Within rev-vdW-DF2, interstitial S inside the layer in free-standing monolayer MoS2 (2H) under 2% biaxial compression (remark: the same atoms are lower as another defect; not checked against measurements) is found to have a binding energy of the free neutral atom to the sheet (positive if bound) of -3.92 eV. substrate-free 1L-InSe with one adsorbed Au atom was studied in rev-vdW-DF2 (remark: not checked against measurements), where its binding energy of the free neutral atom to the sheet (positive if bound) equals 1.34 eV. Se_i (intralayer) in free-standing monolayer 2H-MoSe2 was studied in r²SCAN+rVV10 (remark: the same atoms are lower as another defect; not checked against measurements), where its binding energy of the free neutral atom to the sheet (positive if bound) equals -2.77 eV. Ni adsorbed on free-standing single-layer 2H-WSe2 was studied in rev-vdW-DF2 (remark: not checked against measurements), where its binding energy of the free neutral atom to the sheet (positive if bound) equals 2.79 eV.